Compound & Space group & Case & Theory & Result \\
\hline
Mg2Ga2O3 & Pm & - & DFT-r2SCAN & magnetic moment per atom 0.00 μ_B/atom \\
BaZrSe3 & Pnma & - & DD-RSH-CAM with spin-orbit coupling & theoretical DD-RSH-CAM Eg(min. direct) − Eg(fundamental) 0.00 eV \\
ZrAs2O5 & C2/m & - & r2SCAN+rVV10 & magnetic moment per atom 0.00 μ_B/atom \\
Ba3Zn3N4 & Pnna & - & DFT-r2SCAN & mass density 5.72 g/cm³; decomposition energy ΔEd (compound minus competing phases) 191 meV per atom; cohesive energy (E_coh) 3.32 eV per atom \\
HgBe3O4 & Pca21 & - & r2SCAN+rVV10 & theoretical band gap 0.00 eV \\
Ge2Si2Te3 & R-3m & - & optB86b-vdW & magnetic moment per atom 0.00 μ_B/atom \\
BeGe2Sb2 & C2/m & - & DFT-r2SCAN & magnetic moment per atom 0.00 μ_B/atom \\
Na2Se2O7 & Fdd2 & (110) surface & DFT-r2SCAN & surface energy per unit area 0.30 J/m² \\
Cs3Au3Bi2 & C2/c & - & DFT-r2SCAN & atomic volume 41.8 Å³/atom \\
AgMg2NiFe2O4(BO3)2 & Pbam & - & r2SCAN+U & mass density 4.73 g/cm³; decomposition energy ΔEd (compound minus competing phases) 43 meV per atom \\
La2NiMnO6 & P-1 & - & PBE0 & atomic volume 12.2 Å³/atom \\
Fe5Ni2Be6 & R-3m & - & DFT-PBEsol & heat of formation -0.12 eV per atom \\